revPBE run on ordered Cd0.5Zn0.5O in Cm, #8, ordering with Cm symmetry, 44% of pairs unlike (remark: doubtful: it includes the strain energy of another functional's geometry) finished: relative energy vs. the Cm ordering with 61% heteroatomic pairs = 20.43 meV/atom
PET-OMAD-S (machine-learned potential) run on ordered AlAs0.5Sb0.5 in Cm, #8, ordering with Cm symmetry, 44% of pairs unlike finished: relative energy vs. the Cm ordering with 61% heteroatomic pairs = 9.104 meV/atom